DFT results

hybrid DFT (HSE06) run on Co2LaRbCl8 (R-3) finished: calculated bandgap energy = 4.37 eV
hybrid DFT (HSE06) run on SnLa4SeS2 (P2/m) finished: calculated bandgap energy = 0.00 eV
hybrid DFT (HSE06) run on Cs3B3O4(OH)4·2H2O (Cmc2_1) finished: calculated bandgap energy = 6.11 eV
hybrid DFT (HSE06) run on Fr2PoCl6 (Fm-3m) finished: calculated bandgap energy = 4.09 eV
r2SCAN+rVV10 run on C11H9F2NO2 (P-1) finished: calculated bandgap energy = 2.78 eV
hybrid DFT (HSE06) run on C4H20MnN2O10S2 (P-1) finished: calculated bandgap energy = 5.93 eV
hybrid DFT (HSE06) run on ErYO2CN2 (P3m1) (remark: 4f levels left out) finished: calculated bandgap energy = 5.22 eV
r2SCAN+rVV10 run on YGeTe4 (Cmc21) finished: calculated bandgap energy = 0.00 eV
hybrid DFT (HSE06) run on alpha-SnS (Pnma) finished: calculated bandgap energy = 0.67 eV; vs experiment: band gap = 1.1 eV (herzenbergite, indirect)
hybrid DFT (HSE06) run on LuRbP2S6 (P-1) finished: calculated bandgap energy = 3.64 eV
hybrid DFT (HSE06) run on MoNaSi2O6 (C2/c) finished: calculated bandgap energy = 3.76 eV
hybrid DFT (HSE06) run on AgFr3F4 (Immm) finished: calculated bandgap energy = 3.69 eV
hybrid DFT (HSE06) run on RbIn2PuBr6 (P1) finished: calculated bandgap energy = 2.85 eV
DFT (r2SCAN) run on Ni2VSn (C2/m) finished: calculated bandgap energy = 0.00 eV
r2SCAN+U run on CrGaAg2F8 (Cmmm) finished: calculated bandgap energy = 2.50 eV
hybrid DFT (HSE06) run on Li3SO4H (P2_1/m) finished: calculated bandgap energy = 6.60 eV